Computed values

Compound, Symmetry, System, Method, Remark, Result
"W substituting for Ga, with F added, near the a-Al₂O₃/a-InGaZnO₄ interface", -, 6.7 Å into the a-InGaZnO₄ from interface 1, HSE06 hybrid DFT, one site in one model; includes a wider rearrangement of the stack; not checked against measurements, "Eb(F) referenced to F interstitial 6.3 Å inside a-InGaZnO₄, bound > 0, EF = EV of a-InGaZnO₄ 0.42 eV; F dissociation energy to interstitial F 6.3 Å into a-InGaZnO₄, EF at mid-gap of a-InGaZnO₄ 0.42 eV"
aqueous oxidation of the Si-Sb bond of SiH2(OH)-SbH2 (a cluster model of antimony-doped silicon) by ClO⁻, -, "oxidation in a single elementary step, 1 molar etchant, 3 more waters included explicitly", ωB97M-V/C-PCM//B3LYP-D4, "this method missed its lab check; the change with temperature is unreliable; only the oxidant's O transfer was searched, and its Cl transfer may be much faster", decadic logarithm of the Eyring–Polanyi rate per bond in s⁻¹ at 80 °C with etchant at 1 mol dm⁻³ 5.7
"polar orthorhombic (Pca21) ZrO2 with Y on 3.12% of the cation sites, Gd on 3.12% of the cation sites and compensating vacancies on 1.56% of the O sites", -, "stress-free, one quasi-random Zr30YGdO63 cell", r2SCAN meta-GGA, not checked against measurements, orientationally averaged ε∞ 4.96
wurtzite AlN, P63mc, "Mg on Al's site next to Ti on Al's site, charge -1, spin 1/2, about Cs symmetry, nucleus: Mg with 4 N at 2.01 to 2.07 Å, part of the defect, 3.0 Å from the atom with the most spin", HSE06 hybrid DFT, the isotropic part lacks core polarization, smallest-magnitude principal value of the ²⁵Mg hyperfine tensor -0.12 MHz; principal value of A(²⁵Mg) with the second-largest magnitude 0.35 MHz; ²⁵Mg HFC principal component Aii (largest in magnitude) 0.45 MHz
reaction Ni(dmap)2* → Ni(CH3N(CH3)CH2C(CH3)O)(dmap)* + H* on Al/Ni-terminated NiAl(110) precovered with 7.3 CH3 per nm², -, "1.64 nm² cell, dmap: 1-dimethylamino-2-propoxide", rev-vdW-DF2, this method missed its lab check on clean surfaces' barriers, "activation energy (Ea) relative to the adsorbed reactant state 1.39 eV; transition-state level on the energy profile, with the gas-phase reactant as zero 0.59 eV"
alpha-quartz SiO₂, P3₂21, "Si-site Zr paired with an interstitial F atom, charge 0, spin 1/2, about C1 symmetry, nucleus: Si with 4 O at 1.61 Å, 3.32 Å from the atom with the most spin", PBEsol on HSE06 geometries, -, net spin within the atom's Voronoi cell 0.000 electrons
Si–N bond cleavage in the silicon nitride cluster model Si(NH₂)F₂-NHSiH₃ by HF with HCl in aqueous solution, -, "3 additional explicit water molecules, 1 M preassociated etchant, associative pathway", r²SCAN-D4/SMD//B3LYP-D4, this method missed its lab check, "ΔG of the reactant complex vs. separated reactants (25 °C) 6.5 kJ/mol; Gibbs energy of activation Δ‡G for TS1 measured from the isolated reactants (formation of the Si-F bond, 25 °C) 10.6 kJ/mol; Gibbs free energy of the first intermediate (adduct) relative to the separated reactants at 25 °C -45.9 kJ/mol; G(TS2, 2 H transfers) − G(separated reactants) at 25 °C -39.5 kJ/mol; free energy of intermediate 2 (an adduct) with respect to the isolated reactants at 25 °C -42.7 kJ/mol; Int3 adduct free energy vs. free reactants (25 °C) -110.2 kJ/mol"
first-order saddle point on the gas-phase ligand-exchange pathway from SiHCl₃ + SiF₄ to SiHCl₂F + SiClF₃, -, singlet-state reaction, ωB97X-D3(BJ), -, magnitude of ν_imag 152 cm-1; overall charge on the first reactant's atoms by Hirshfeld (stockholder) partitioning 0.14 e
RuSi, Pm-3m, "Ca migration by the vacancy mechanism, on Ru's site, paired with a vacancy of Ru, rich limits set by the pure elements or spontaneous vacancies, ignoring other compounds", r2SCAN meta-GGA, this method missed its lab check; may not be converged with the cell's size; an upper bound; diffusion in real samples may be far faster, "Ea for diffusion, equilibrium cv, Ru-rich 3.87 eV; Ea for diffusion, equilibrium cv, Si-rich 3.60 eV"
the reaction NiCp(NO)* → Ni(Cp)* + NO* on Ni-terminated δ-Ni2Si(100) (axes b < a < c), -, -, harmonic transition-state theory on optB88-vdW//rev-vdW-DF2, "the same calculation in rev-vdW-DF2 missed its lab check on barriers; an adsorbate's ring lies on the surface, and has nearly left its metal", log10 of the forward rate constant in s⁻¹ at 200 °C 7.7; log10 of the forward rate constant in s⁻¹ at 300 °C 8.8; log10 of the forward rate constant in s⁻¹ at 400 °C 9.6
beta-Si₃N₄, -, "interstitial Pt atom, charge state 0, defect concentration 1×10²⁰ cm⁻³, T = 300 K, within the RTA", HSE06 (partly with r²SCAN force constants) + T-matrix and Boltzmann transport, the same calculation in r2SCAN missed its lab check; may not be converged in the phonon mesh; the change in the bonds probably reaches beyond the atoms calculated; this method makes the pure crystal's conductivity far too high, phonon frequency f_50 at 50% of the accumulated κph 5.5 THz; Λph at 50% cumulative κph 120 nm
gaseous Si(OH)3(OMe), -, name: trihydroxy(methoxy)silane, G0W0@ωB97X-D3(BJ)//ωB97X-D3(BJ), -, "EB of occupied level 1 (numbered from the HOMO, degenerate levels grouped) 11.3 eV; EB of occupied level 2 (numbered from the HOMO, degenerate levels grouped) 11.9 eV; EB of occupied level 3 (numbered from the HOMO, degenerate levels grouped) 12.2 eV; EB of occupied level 4 (numbered from the HOMO, degenerate levels grouped) 13.0 eV; EB of occupied level 5 (numbered from the HOMO, degenerate levels grouped) 13.7 eV; EB of occupied level 6 (numbered from the HOMO, degenerate levels grouped) 14.3 eV"